formula & system & functional & remark & result \\
\hline
Zn replacing Al near the interface of an amorphous Al$_{2}$O$_{3}$ layer on amorphous InGa$_{3}$Zn$_{2}$O$_{8}$ & within a-Al$_{2}$O$_{3}$, 0.2 Å beyond interface 2, first shell of 4 O & HISS & one site in one model; involves a charge at which the stack's own anions bond to each other; the same calculation in HSE06 missed its lab check & +1/-1 CTL referenced to the VBM of amorphous InGa$_{3}$Zn$_{2}$O$_{8}$ 2.00 eV \\
N on O's site near the interface of amorphous HfO2 on amorphous InGa3Zn2O8 & 5.5 Å into the amorphous HfO2 from interface 1, at a site bonded to 4 Hf & TASK & one site in one model; includes a wider rearrangement of the stack; the same calculation in HSE06 missed its lab check & +2/-1 CTL referenced to the VBM of amorphous InGa$_{3}$Zn$_{2}$O$_{8}$ 1.80 eV \\